Relaxed structures from a DFT study of Bi on As's site in InAl3As4 (P-43m)

They can include metastable forms and reference structures, such as a clean host or a free molecule. Learned potentials proposed many of the starting structures, and made any amorphous part.

A periodic cell (Al18As23BiIn6), relaxed in r2SCAN with forces of up to 0.10 eV/Å left:
48
Lattice="-5.7807 -5.7807 5.7807 -5.7807 5.7807 5.7807 -5.7807 0 -11.5614" pbc="T T T"
As -7.323 1.498 -7.264
Al -8.562 -2.769 -5.91
In -11.552 0.001 -5.779
In -5.747 0.029 -5.796
Al -8.686 2.886 -5.77
Bi -10.058 -4.275 -4.28
As -7.249 -1.466 -4.284
As -10.05 1.502 -4.277
Al -5.783 -2.884 -2.887
Al -8.667 0.004 -2.893
Al -2.894 -0.012 -2.911
Al -11.546 2.885 -2.915
Al -5.754 2.862 -2.892
Al -11.684 -2.771 -2.785
As -7.258 -4.276 -1.476
As -10.058 -1.466 -1.475
As -4.272 -1.509 -1.511
As -13.029 1.5 -1.538
As -7.282 1.503 -1.508
As -10.056 4.22 -1.464
Al -8.667 -2.881 -0.002
In -11.554 0.034 0.036
In -5.782 -0.011 -0.014
Al -8.667 2.854 0.028
As -10.029 -4.274 1.496
As -13.023 -1.55 1.498
As -7.291 -1.494 1.502
As -10.048 1.506 1.548
As -4.279 1.511 1.463
As -7.282 4.257 1.506
Al -2.894 0.031 2.842
Al -5.792 -2.879 2.881
Al -8.667 -0.007 2.907
Al -5.776 2.864 2.871
Al -14.343 -0.128 3
As -7.316 -4.268 4.236
As -4.279 -1.454 4.218
As -4.267 4.238 4.236
As -10.058 -1.508 4.274
As -7.281 1.502 4.278
In -5.872 5.685 5.676
Al -8.672 -2.885 5.768
In -11.549 -0.012 5.802
Al -8.687 2.871 5.778
As -7.331 -1.459 7.276
As -10.074 1.516 7.293
As -7.316 4.244 7.284
Al -8.699 0.029 8.672

A periodic cell (Al18As23BiIn6, charge +2, atomic moments summing to 1.3 μB), relaxed in r2SCAN:
48
Lattice="-5.7807 -5.7807 5.7807 -5.7807 5.7807 5.7807 -5.7807 0 -11.5614" pbc="T T T"
As -7.313 -1.519 -10.02
As -7.354 1.481 -7.222
Al -8.486 -2.758 -5.988
In -5.745 0.024 -5.788
Al -8.699 2.881 -5.743
As -7.257 -1.492 -4.278
As -10.057 1.489 -4.283
Bi -10.008 -4.211 -4.226
Al -8.673 -0.002 -2.904
Al -2.893 -0.017 -2.902
Al -5.754 2.847 -2.877
Al -11.52 2.88 -2.925
Al -11.788 -2.765 -2.738
As -12.999 1.482 -1.571
As -7.268 -4.241 -1.492
As -15.799 -1.512 -1.523
As -10.055 -1.505 -1.506
As -4.269 -1.497 -1.505
As -7.291 1.492 -1.512
As -10.061 4.23 -1.465
Al -8.681 -2.882 0.018
In -11.546 0.019 0.017
In -5.779 -0.004 -0.006
Al -8.646 2.85 0.028
As -10.035 -4.282 1.509
As -13.004 -1.558 1.482
As -7.297 -1.486 1.496
As -10.043 1.494 1.52
As -4.284 1.523 1.486
As -7.283 4.279 1.503
Al -5.8 -2.87 2.863
Al -8.664 0.002 2.899
Al -2.919 0.035 2.865
Al -11.526 2.896 2.881
Al -5.793 2.883 2.881
Al -14.245 -0.212 3.067
As -7.32 -4.234 4.247
As -4.297 -1.478 4.234
As -10.058 -1.503 4.256
As -7.281 1.508 4.282
In -5.955 5.634 5.614
Al -8.706 -2.874 5.774
In -11.534 -0.032 5.794
In -5.781 0.005 5.775
Al -8.676 2.888 5.764
As -7.341 -1.461 7.259
As -10.079 1.541 7.275
Al -8.701 0.04 8.642

A periodic cell (Al18As23BiIn6, charge +4), relaxed in r2SCAN:
48
Lattice="-5.7807 -5.7807 5.7807 -5.7807 5.7807 5.7807 -5.7807 0 -11.5614" pbc="T T T"
As -7.302 -1.505 -10.025
As -7.327 1.482 -7.301
Al -8.346 -2.612 -6.279
In -5.769 0.045 -5.848
Al -8.67 2.865 -5.786
As -10.033 1.479 -4.343
As -7.443 -1.593 -4.196
As -4.299 1.42 -4.241
Bi -9.42 -3.923 -3.919
Al -11.494 2.859 -3.015
Al -5.729 -2.867 -2.859
Al -2.894 -0.031 -2.863
Al -5.755 2.799 -2.858
Al -8.765 0.059 -2.822
Al -11.657 -2.708 -2.712
As -7.463 -4.2 -1.599
As -12.957 1.457 -1.644
As -15.761 -1.491 -1.523
As -4.3 -1.475 -1.466
As -7.309 1.495 -1.483
As -10.123 4.174 -1.451
As -10.116 -1.386 -1.376
In -5.824 -0.003 0.027
Al -8.794 -2.853 0.067
In -11.585 0.117 0.107
Al -8.663 2.833 0.068
As -12.95 -1.625 1.45
As -7.328 -1.518 1.506
As -4.31 1.528 1.472
As -7.308 4.277 1.52
As -10.055 1.527 1.585
Al -5.806 -2.893 2.836
Al -2.934 0.054 2.817
Al -8.659 0.003 2.911
Al -5.773 2.889 2.891
Al -14.079 -0.519 3.22
As -10.047 -1.53 4.232
As -4.346 -1.448 4.199
As -7.309 -4.223 4.253
As -7.284 1.521 4.274
In -6.007 5.561 5.527
Al -8.675 2.898 5.748
Al -8.701 -2.884 5.79
In -11.491 -0.12 5.829
In -5.817 0.016 5.779
As -10.084 1.539 7.241
As -7.296 -1.507 7.262
Al -8.688 0.017 8.592

A periodic cell (Al18As23BiIn6, charge +4, atomic moments summing to 1.2 μB), relaxed in r2SCAN:
48
Lattice="-5.7807 -5.7807 5.7807 -5.7807 5.7807 5.7807 -5.7807 0 -11.5614" pbc="T T T"
As -7.309 -1.511 -9.998
As -7.37 1.46 -7.228
Al -8.457 -2.674 -6.057
In -5.717 0.042 -5.819
Al -8.715 2.872 -5.741
As -7.262 -1.499 -4.257
As -10.072 1.486 -4.287
Bi -9.844 -4.079 -4.034
Al -8.666 0.035 -2.911
Al -2.881 -0.029 -2.886
Al -5.748 2.833 -2.869
Al -11.519 2.875 -2.924
Al -11.895 -2.689 -2.702
As -13.02 1.476 -1.575
As -7.286 -4.249 -1.527
As -15.787 -1.49 -1.506
As -10.018 -1.546 -1.549
As -4.264 -1.51 -1.51
As -7.281 1.491 -1.508
As -10.069 4.196 -1.445
Al -8.674 -2.914 0.029
In -11.576 0.02 0.015
In -5.781 -0.019 -0.015
Al -8.625 2.842 0.034
As -10.032 -4.296 1.53
As -12.988 -1.593 1.463
As -7.298 -1.499 1.482
As -10.015 1.469 1.502
As -4.302 1.525 1.481
As -7.289 4.284 1.506
Al -5.806 -2.869 2.849
Al -2.941 0.04 2.849
Al -8.649 -0.024 2.896
Al -11.501 2.87 2.867
Al -5.8 2.893 2.884
Al -14.212 -0.311 3.097
As -10.06 -1.506 4.241
As -4.325 -1.463 4.221
As -7.316 -4.206 4.263
As -7.29 1.514 4.267
In -6.004 5.605 5.585
Al -8.732 -2.872 5.782
In -11.516 -0.061 5.803
In -5.793 0.022 5.766
Al -8.666 2.886 5.763
As -7.368 -1.433 7.238
As -10.097 1.555 7.261
Al -8.73 0.059 8.63

A periodic cell (Al18As23BiIn6, charge +1, atomic moments summing to 0.6 μB), relaxed in r2SCAN:
48
Lattice="-5.7807 -5.7807 5.7807 -5.7807 5.7807 5.7807 -5.7807 0 -11.5614" pbc="T T T"
As -7.318 -1.527 -10.018
As -7.336 1.495 -7.244
Al -8.545 -2.748 -5.952
In -5.742 0.029 -5.788
Al -8.683 2.879 -5.746
As -7.259 -1.469 -4.287
As -10.059 1.5 -4.276
Bi -10.014 -4.228 -4.237
Al -5.779 -2.887 -2.899
Al -8.669 0.009 -2.899
Al -2.893 -0.01 -2.901
Al -11.532 2.879 -2.899
Al -5.754 2.855 -2.882
Al -11.761 -2.758 -2.78
As -7.279 -4.271 -1.498
As -15.8 -1.518 -1.521
As -10.062 -1.487 -1.504
As -4.277 -1.505 -1.511
As -13.027 1.497 -1.546
As -7.282 1.497 -1.501
As -10.057 4.217 -1.449
Al -8.676 -2.884 -0.004
In -11.555 0.024 0.024
In -5.778 -0.004 -0.008
Al -8.658 2.853 0.034
As -10.03 -4.272 1.502
As -13.005 -1.56 1.492
As -7.3 -1.486 1.49
As -10.053 1.499 1.531
As -4.286 1.524 1.479
As -7.282 4.276 1.509
Al -5.795 -2.86 2.865
Al -8.671 0 2.902
Al -2.913 0.045 2.864
Al -5.791 2.885 2.884
Al -14.328 -0.189 3.008
As -4.296 -1.45 4.22
As -7.313 -4.228 4.256
As -10.064 -1.498 4.267
As -7.287 1.513 4.282
In -5.956 5.621 5.623
Al -8.702 -2.862 5.779
In -11.556 -0.01 5.786
In -5.779 0.013 5.778
Al -8.688 2.884 5.776
As -7.35 -1.437 7.264
As -10.092 1.527 7.282
Al -8.702 0.053 8.658

A periodic cell (Al18As23BiIn6, charge +3, atomic moments summing to 0.6 μB), relaxed in r2SCAN:
48
Lattice="-5.7807 -5.7807 5.7807 -5.7807 5.7807 5.7807 -5.7807 0 -11.5614" pbc="T T T"
As -7.313 -1.514 -9.992
As -7.372 1.474 -7.206
Al -8.487 -2.739 -5.978
In -5.712 0.045 -5.793
Al -8.713 2.872 -5.728
As -7.23 -1.468 -4.299
As -10.07 1.487 -4.276
Bi -9.934 -4.132 -4.113
Al -8.653 0.004 -2.93
Al -2.889 -0.013 -2.896
Al -5.752 2.842 -2.878
Al -11.522 2.87 -2.909
Al -11.877 -2.753 -2.737
As -10.038 -1.54 -1.564
As -13.018 1.483 -1.572
As -7.296 -4.235 -1.537
As -15.787 -1.486 -1.501
As -4.268 -1.503 -1.513
As -7.287 1.491 -1.513
As -10.064 4.206 -1.446
Al -8.673 -2.882 0.018
In -11.561 0.008 -0.006
In -5.77 0.001 -0.008
Al -8.643 2.838 0.034
As -10.019 -4.266 1.514
As -12.996 -1.572 1.468
As -7.294 -1.479 1.485
As -10.044 1.473 1.502
As -4.285 1.534 1.491
As -7.292 4.284 1.503
Al -5.8 -2.852 2.857
Al -8.663 0 2.893
Al -2.933 0.039 2.875
Al -11.522 2.898 2.853
Al -5.802 2.896 2.885
Al -14.252 -0.279 3.074
As -10.064 -1.497 4.245
As -4.301 -1.474 4.236
As -7.312 -4.202 4.263
As -7.288 1.517 4.278
In -6.02 5.593 5.587
Al -8.726 -2.857 5.78
In -11.54 -0.042 5.785
In -5.781 0.016 5.763
Al -8.674 2.892 5.767
As -7.359 -1.433 7.244
As -10.104 1.551 7.262
Al -8.717 0.061 8.633

A periodic cell (Al18As23BiIn6, charge +3, atomic moments summing to 1.8 μB), relaxed in r2SCAN:
48
Lattice="-5.7807 -5.7807 5.7807 -5.7807 5.7807 5.7807 -5.7807 0 -11.5614" pbc="T T T"
As -7.314 -1.519 -10.026
As -7.348 1.472 -7.243
Al -8.473 -2.685 -6.033
In -5.74 0.026 -5.802
Al -8.705 2.881 -5.752
As -7.27 -1.501 -4.253
As -10.062 1.493 -4.285
Bi -9.973 -4.206 -4.183
Al -8.672 0.025 -2.896
Al -2.887 -0.029 -2.898
Al -5.75 2.842 -2.87
Al -11.523 2.885 -2.928
Al -11.82 -2.693 -2.705
As -13.017 1.481 -1.559
As -7.26 -4.255 -1.486
As -15.807 -1.516 -1.527
As -10.029 -1.509 -1.503
As -4.268 -1.504 -1.51
As -7.281 1.495 -1.508
As -10.066 4.217 -1.458
Al -8.674 -2.907 0.026
In -11.563 0.023 0.026
In -5.785 -0.022 -0.012
Al -8.632 2.853 0.027
As -10.039 -4.295 1.522
As -13.002 -1.572 1.478
As -7.298 -1.498 1.491
As -10.02 1.488 1.517
As -4.3 1.524 1.477
As -7.284 4.281 1.502
Al -2.925 0.039 2.841
Al -5.805 -2.879 2.854
Al -8.655 -0.021 2.899
Al -11.522 2.871 2.882
Al -5.803 2.883 2.877
Al -14.227 -0.238 3.087
As -7.323 -4.233 4.247
As -4.317 -1.462 4.217
As -10.058 -1.507 4.255
As -7.29 1.507 4.27
In -5.938 5.657 5.626
Al -8.712 -2.882 5.775
In -11.52 -0.043 5.805
In -5.788 0.019 5.772
Al -8.673 2.882 5.757
As -7.35 -1.449 7.249
As -10.077 1.545 7.272
Al -8.72 0.045 8.644

A periodic cell (Al36As47BiIn12), relaxed in r2SCAN:
96
Lattice="5.7807 11.5614 5.7807 5.7807 5.7807 -11.5614 -5.7807 11.5614 -5.7807" pbc="T T T"
Bi 1.503 18.848 -15.836
Al 2.995 17.205 -14.345
As 4.269 13.064 -13.072
As 1.495 15.792 -13.025
In -0.001 11.575 -11.569
In 0.003 17.364 -11.573
Al 2.883 20.232 -11.559
Al 2.898 14.427 -11.543
As 4.228 10.097 -10.066
As 1.509 13.069 -10.058
As 7.288 13.07 -10.052
As -1.499 15.845 -10.075
As 4.28 15.838 -10.063
As 1.508 18.852 -10.051
As 4.274 21.621 -10.064
Al 2.859 11.572 -8.663
Al 0.018 14.462 -8.706
Al 5.775 14.451 -8.671
Al 2.892 17.334 -8.676
Al 5.778 20.234 -8.677
Al 2.884 23.114 -8.672
Al 5.778 26.004 -8.677
Al 5.65 8.784 -8.561
As 4.213 7.292 -7.257
As 1.486 10.063 -7.279
As -1.478 13.073 -7.347
As 4.26 13.074 -7.293
As 1.504 15.836 -7.295
As 7.277 15.834 -7.285
As 4.268 18.854 -7.301
As 1.498 21.619 -7.284
As 7.277 21.62 -7.288
As 4.262 24.631 -7.297
As 7.271 10.093 -7.248
Al -2.783 14.564 -5.91
In -0.007 5.794 -5.782
Al 2.854 8.681 -5.761
In -0.013 11.584 -5.777
In 5.762 11.593 -5.753
Al 8.646 14.432 -5.778
Al 2.886 14.455 -5.782
In 0.026 17.374 -5.798
In 5.775 17.351 -5.788
Al 2.897 20.239 -5.787
Al 8.657 20.229 -5.782
As 1.502 7.288 -4.27
As -1.465 10.012 -4.286
As 4.266 10.056 -4.276
As 1.508 13.071 -4.272
As 7.275 13.072 -4.252
As 4.277 15.838 -4.283
As 10.023 15.805 -4.276
As -1.469 15.874 -4.291
As 7.281 18.849 -4.273
As 1.527 18.852 -4.285
As 4.283 21.623 -4.288
Al 2.897 5.792 -2.921
Al 0.015 8.647 -2.881
Al 5.777 8.675 -2.893
Al 2.884 11.554 -2.888
Al 0 14.451 -2.896
Al 5.773 14.459 -2.882
Al 2.889 17.333 -2.896
Al 8.657 17.334 -2.895
Al 0.001 20.212 -2.914
Al 5.776 20.235 -2.891
Al 2.885 23.114 -2.904
As 1.495 4.316 -1.552
As 4.267 7.294 -1.519
As 1.498 10.056 -1.5
As -1.492 13.07 -1.49
As 4.26 13.073 -1.512
As 1.498 15.84 -1.506
As 7.274 15.842 -1.497
As -1.52 18.853 -1.519
As 4.263 18.851 -1.518
As 1.505 21.584 -1.539
In 0.003 5.786 0.004
Al 2.888 8.67 -0.004
In 0.013 11.574 0.014
In 5.773 11.57 -0.005
Al 2.884 14.453 -0.001
Al 8.669 14.454 -0.003
In -0.009 17.351 -0.009
Al 2.883 20.223 -0.001
As 4.276 10.054 1.496
As 1.51 13.073 1.511
As 7.287 13.069 1.501
As 4.274 15.84 1.495
As 1.505 18.842 1.506
Al 2.884 5.774 2.885
Al 2.875 11.551 2.876
Al 5.777 14.449 2.877
Al 2.889 17.333 2.889
As 4.233 13.08 4.234
In 5.674 11.468 5.674

A periodic cell (Al36As47BiIn12, charge +1, atomic moments summing to 0.6 μB), relaxed in r2SCAN:
96
Lattice="5.7807 11.5614 5.7807 5.7807 5.7807 -11.5614 -5.7807 11.5614 -5.7807" pbc="T T T"
Al 2.993 17.186 -14.346
As 4.257 13.049 -13.081
As 4.249 24.617 -13.084
As 1.482 15.773 -13.038
Al 2.887 14.414 -11.553
In -0.001 17.342 -11.575
Al 2.872 20.206 -11.567
As 4.208 10.089 -10.088
As 1.485 13.057 -10.067
As 7.274 13.061 -10.064
As -1.514 15.83 -10.085
As 4.268 15.822 -10.072
As 1.495 18.834 -10.06
As 7.274 18.843 -10.06
As 4.259 21.604 -10.08
As 7.272 24.608 -10.067
Al 2.838 11.57 -8.671
Al 5.763 14.443 -8.681
Al 0.004 14.462 -8.708
Al 2.886 17.326 -8.685
Al 8.638 17.323 -8.695
Al 5.763 20.225 -8.689
Al 2.874 23.098 -8.685
Al 5.765 25.986 -8.687
Al 5.595 8.771 -8.581
As 4.206 7.253 -7.269
As 1.477 10.044 -7.294
As 7.267 10.043 -7.292
As -1.487 13.06 -7.341
As 4.251 13.057 -7.304
As 1.498 15.829 -7.302
As 7.266 15.821 -7.295
As 4.255 18.847 -7.306
As 9.998 18.856 -7.337
As 1.487 21.607 -7.298
As 7.257 21.612 -7.301
As 4.247 24.618 -7.309
Al -2.786 14.583 -5.917
In 11.406 17.237 -5.888
Al 2.84 8.663 -5.776
In -0.018 11.57 -5.786
In 5.743 11.561 -5.781
Al 2.873 14.447 -5.791
Al 8.624 14.415 -5.79
In 5.757 17.34 -5.801
In 0.023 17.378 -5.802
Al 2.885 20.238 -5.795
Al 8.628 20.223 -5.796
In 5.761 23.128 -5.8
As 1.484 7.26 -4.295
As -1.47 9.993 -4.3
As 4.255 10.03 -4.293
Bi -4.264 13.049 -4.295
As 7.259 13.039 -4.279
As 1.5 13.053 -4.285
As 4.262 15.825 -4.294
As 10 15.78 -4.282
As -1.468 15.872 -4.296
As 7.261 18.836 -4.286
As 1.52 18.857 -4.284
As 4.265 21.619 -4.291
Al 2.889 5.784 -2.934
Al 0.01 8.628 -2.894
Al 5.769 8.66 -2.901
Al 2.874 11.537 -2.9
Al -0.008 14.439 -2.908
Al 5.75 14.433 -2.901
Al 2.874 17.325 -2.903
Al 8.626 17.315 -2.908
Al -0.022 20.212 -2.911
Al 5.755 20.227 -2.903
Al 2.869 23.119 -2.91
As 1.483 4.309 -1.563
As 4.26 7.281 -1.529
As 1.491 10.034 -1.513
As -1.495 13.054 -1.499
As 4.246 13.053 -1.522
As 1.489 15.822 -1.519
As 7.255 15.812 -1.517
As 4.253 18.837 -1.527
As 1.503 21.584 -1.533
In -0.006 5.783 -0.009
Al 2.883 8.658 -0.013
In 0.009 11.554 0.001
In 5.762 11.554 -0.017
Al 2.873 14.438 -0.013
Al 8.656 14.44 -0.015
In -0.019 17.334 -0.02
In 5.753 17.33 -0.02
Al 2.872 20.208 -0.004
As 4.262 10.045 1.491
As 7.27 13.058 1.489
As 4.258 15.821 1.488
Al 2.871 5.77 2.87
Al 5.768 14.439 2.867
Al 2.878 17.32 2.877

A periodic cell (Al18As23BiIn6), relaxed in HSE06 with forces of up to 0.16 eV/Å left:
48
Lattice="-5.7807 -5.7807 5.7807 -5.7807 5.7807 5.7807 -5.7807 0 -11.5614" pbc="T T T"
As -7.319 1.505 -7.267
Al -8.57 -2.777 -5.897
In -11.552 -0.003 -5.781
In -5.754 0.027 -5.8
Al -8.685 2.885 -5.769
Bi -10.048 -4.268 -4.274
As -7.25 -1.466 -4.284
As -10.055 1.502 -4.279
Al -5.782 -2.889 -2.89
Al -8.67 0.005 -2.895
Al -2.895 -0.007 -2.911
Al -11.547 2.885 -2.911
Al -5.757 2.863 -2.892
Al -11.672 -2.778 -2.795
As -7.257 -4.278 -1.473
As -10.059 -1.466 -1.474
As -4.271 -1.511 -1.513
As -13.031 1.503 -1.531
As -7.282 1.499 -1.505
As -10.054 4.229 -1.468
Al -8.668 -2.882 0
In -11.557 0.029 0.034
In -5.777 -0.013 -0.017
Al -8.667 2.859 0.023
As -10.038 -4.277 1.492
As -13.027 -1.545 1.502
As -7.288 -1.492 1.5
As -10.05 1.504 1.538
As -4.279 1.507 1.467
As -7.282 4.261 1.506
Al -2.893 0.029 2.848
Al -5.791 -2.881 2.881
Al -8.667 -0.004 2.903
Al -5.777 2.865 2.872
Al -14.349 -0.115 2.992
As -7.314 -4.269 4.24
As -4.277 -1.461 4.225
As -4.267 4.24 4.239
As -10.056 -1.508 4.273
As -7.281 1.5 4.281
In -5.872 5.681 5.674
Al -8.672 -2.886 5.77
In -11.547 -0.014 5.8
Al -8.686 2.873 5.779
As -7.327 -1.46 7.277
As -10.074 1.513 7.291
As -7.313 4.247 7.283
Al -8.695 0.029 8.672

A periodic cell (Al18As23BiIn6, charge +1, net moment 1 μB), relaxed in HSE06:
48
Lattice="-5.7807 -5.7807 5.7807 -5.7807 5.7807 5.7807 -5.7807 0 -11.5614" pbc="T T T"
As -7.311 -1.524 -10.01
As -7.331 1.488 -7.243
Al -8.556 -2.768 -5.954
In -5.738 0.024 -5.784
Al -8.68 2.871 -5.741
As -7.264 -1.485 -4.294
As -10.052 1.486 -4.276
Bi -10.008 -4.238 -4.236
Al -8.663 -0.001 -2.898
Al -2.889 -0.013 -2.907
Al -11.523 2.87 -2.904
Al -5.752 2.851 -2.886
Al -11.753 -2.778 -2.792
As -7.275 -4.28 -1.504
As -15.785 -1.514 -1.518
As -10.06 -1.504 -1.512
As -4.265 -1.513 -1.512
As -13.018 1.491 -1.544
As -7.282 1.496 -1.504
As -10.058 4.214 -1.452
Al -8.667 -2.892 -0.008
In -11.542 0.017 0.022
In -5.779 -0.015 -0.014
Al -8.66 2.848 0.033
As -10.023 -4.272 1.501
As -13.004 -1.559 1.489
As -7.297 -1.496 1.495
As -10.049 1.496 1.537
As -4.292 1.517 1.472
As -7.278 4.263 1.51
Al -5.788 -2.87 2.861
Al -8.668 -0.006 2.903
Al -2.916 0.049 2.861
Al -11.557 2.892 2.882
Al -5.78 2.882 2.887
Al -14.333 -0.186 3.002
As -4.292 -1.455 4.217
As -7.313 -4.229 4.253
As -10.062 -1.507 4.268
As -7.284 1.51 4.277
In -5.958 5.617 5.614
Al -8.7 -2.868 5.783
In -11.554 -0.015 5.787
In -5.775 0.009 5.776
Al -8.678 2.88 5.779
As -7.343 -1.444 7.264
As -10.086 1.521 7.276
Al -8.693 0.055 8.652

A periodic cell (Al18As23BiIn6, charge +2, net moment 2 μB), relaxed in HSE06:
48
Lattice="-5.7807 -5.7807 5.7807 -5.7807 5.7807 5.7807 -5.7807 0 -11.5614" pbc="T T T"
As -7.313 -1.516 -10.011
As -7.357 1.475 -7.219
Al -8.478 -2.763 -5.992
In -5.747 0.025 -5.781
Al -8.702 2.878 -5.74
As -7.267 -1.497 -4.273
As -10.055 1.481 -4.283
Bi -10.006 -4.197 -4.212
Al -8.675 0.002 -2.897
Al -2.89 -0.016 -2.9
Al -5.756 2.848 -2.879
Al -11.517 2.876 -2.933
Al -11.788 -2.771 -2.735
As -12.993 1.477 -1.574
As -7.278 -4.232 -1.504
As -15.79 -1.508 -1.525
As -10.057 -1.508 -1.509
As -4.267 -1.499 -1.504
As -7.289 1.495 -1.512
As -10.071 4.236 -1.47
Al -8.686 -2.88 0.019
In -11.535 0.022 0.019
In -5.782 -0.005 -0.009
Al -8.65 2.854 0.023
As -10.032 -4.283 1.514
As -13.001 -1.557 1.474
As -7.296 -1.49 1.497
As -10.04 1.499 1.523
As -4.293 1.521 1.484
As -7.285 4.273 1.503
Al -5.797 -2.87 2.86
Al -8.664 0.001 2.897
Al -2.926 0.04 2.864
Al -11.521 2.9 2.878
Al -5.79 2.884 2.884
Al -14.236 -0.222 3.068
As -7.317 -4.227 4.249
As -4.297 -1.481 4.241
As -10.058 -1.507 4.256
As -7.284 1.508 4.278
In -5.958 5.626 5.608
Al -8.708 -2.875 5.78
In -11.54 -0.033 5.789
In -5.783 0.009 5.777
Al -8.671 2.89 5.766
As -7.336 -1.463 7.261
As -10.082 1.542 7.267
Al -8.701 0.046 8.635

A periodic cell (Al18As23BiIn6, charge +4), relaxed in HSE06:
48
Lattice="-5.7807 -5.7807 5.7807 -5.7807 5.7807 5.7807 -5.7807 0 -11.5614" pbc="T T T"
As -7.311 -1.513 -10.027
As -7.323 1.49 -7.313
Al -8.323 -2.597 -6.303
In -5.758 0.055 -5.875
Al -8.676 2.863 -5.786
As -10.035 1.474 -4.339
As -7.47 -1.606 -4.18
As -4.309 1.415 -4.246
Bi -9.34 -3.865 -3.873
Al -11.506 2.853 -3.019
Al -5.731 -2.866 -2.86
Al -2.9 -0.027 -2.868
Al -5.755 2.799 -2.857
Al -8.77 0.068 -2.806
Al -11.639 -2.68 -2.687
As -12.96 1.445 -1.651
As -7.496 -4.18 -1.621
As -15.761 -1.501 -1.538
As -4.297 -1.477 -1.468
As -7.302 1.499 -1.481
As -10.127 4.162 -1.454
As -10.125 -1.35 -1.338
In -5.823 -0.011 0.02
Al -8.803 -2.843 0.079
In -11.6 0.144 0.133
Al -8.664 2.829 0.064
As -12.946 -1.633 1.445
As -7.323 -1.518 1.508
As -4.312 1.518 1.463
As -7.318 4.268 1.523
As -10.047 1.534 1.596
Al -5.807 -2.897 2.838
Al -2.936 0.052 2.814
Al -8.651 0.005 2.91
Al -5.77 2.878 2.881
Al -14.072 -0.53 3.219
As -10.037 -1.535 4.226
As -4.349 -1.443 4.199
As -7.311 -4.226 4.251
As -7.278 1.52 4.271
In -6.027 5.528 5.5
Al -8.679 2.887 5.745
Al -8.696 -2.89 5.795
In -11.482 -0.156 5.842
In -5.817 0.016 5.782
As -10.101 1.534 7.227
As -7.287 -1.512 7.27
Al -8.697 0.02 8.58

A periodic cell (Al18As23BiIn6, charge +3, net moment 1 μB), relaxed in HSE06:
48
Lattice="-5.7807 -5.7807 5.7807 -5.7807 5.7807 5.7807 -5.7807 0 -11.5614" pbc="T T T"
As -7.319 -1.513 -9.985
As -7.381 1.461 -7.198
Al -8.477 -2.73 -5.985
In -5.707 0.055 -5.793
Al -8.719 2.873 -5.726
As -7.221 -1.462 -4.302
As -10.074 1.479 -4.28
Bi -9.847 -4.052 -3.999
Al -8.647 0.016 -2.934
Al -2.894 -0.006 -2.895
Al -5.753 2.838 -2.876
Al -11.52 2.87 -2.917
Al -11.903 -2.745 -2.716
As -7.313 -4.221 -1.559
As -10.024 -1.557 -1.582
As -13.018 1.479 -1.578
As -15.781 -1.481 -1.502
As -4.27 -1.502 -1.511
As -7.286 1.487 -1.514
As -10.076 4.199 -1.437
Al -8.675 -2.881 0.03
In -11.561 0.008 -0.011
In -5.776 0.001 -0.016
Al -8.642 2.835 0.028
As -10.023 -4.268 1.514
As -12.989 -1.578 1.459
As -7.289 -1.478 1.485
As -10.038 1.462 1.496
As -4.299 1.53 1.486
As -7.301 4.283 1.503
Al -11.508 2.901 2.841
Al -5.798 -2.853 2.855
Al -8.653 0.002 2.895
Al -2.946 0.046 2.871
Al -5.797 2.899 2.882
Al -14.232 -0.316 3.099
As -10.064 -1.497 4.238
As -4.302 -1.477 4.238
As -7.313 -4.198 4.261
As -7.285 1.521 4.278
In -6.062 5.553 5.545
Al -8.733 -2.862 5.783
In -11.541 -0.058 5.789
In -5.784 0.017 5.761
Al -8.677 2.893 5.765
As -7.359 -1.435 7.24
As -10.114 1.55 7.249
Al -8.723 0.067 8.623

A periodic cell (Al18As23BiIn6), relaxed in DD-RSH-CAM with forces of up to 0.12 eV/Å left:
48
Lattice="-5.7807 -5.7807 5.7807 -5.7807 5.7807 5.7807 -5.7807 0 -11.5614" pbc="T T T"
As -7.323 1.498 -7.264
Al -8.562 -2.769 -5.91
In -11.552 0.001 -5.779
In -5.747 0.029 -5.796
Al -8.686 2.886 -5.77
Bi -10.058 -4.275 -4.28
As -7.249 -1.466 -4.284
As -10.05 1.502 -4.277
Al -5.783 -2.884 -2.887
Al -8.667 0.004 -2.893
Al -2.894 -0.012 -2.911
Al -11.546 2.885 -2.915
Al -5.754 2.862 -2.892
Al -11.684 -2.771 -2.785
As -7.258 -4.276 -1.476
As -10.058 -1.466 -1.475
As -4.272 -1.509 -1.511
As -13.029 1.5 -1.538
As -7.282 1.503 -1.508
As -10.056 4.22 -1.464
Al -8.667 -2.881 -0.002
In -11.554 0.034 0.036
In -5.782 -0.011 -0.014
Al -8.667 2.854 0.028
As -10.029 -4.274 1.496
As -13.023 -1.55 1.498
As -7.291 -1.494 1.502
As -10.048 1.506 1.548
As -4.279 1.511 1.463
As -7.282 4.257 1.506
Al -2.894 0.031 2.842
Al -5.792 -2.879 2.881
Al -8.667 -0.007 2.907
Al -5.776 2.864 2.871
Al -14.343 -0.128 3
As -7.316 -4.268 4.236
As -4.279 -1.454 4.218
As -4.267 4.238 4.236
As -10.058 -1.508 4.274
As -7.281 1.502 4.278
In -5.872 5.685 5.676
Al -8.672 -2.885 5.768
In -11.549 -0.012 5.802
Al -8.687 2.871 5.778
As -7.331 -1.459 7.276
As -10.074 1.516 7.293
As -7.316 4.244 7.284
Al -8.699 0.029 8.672
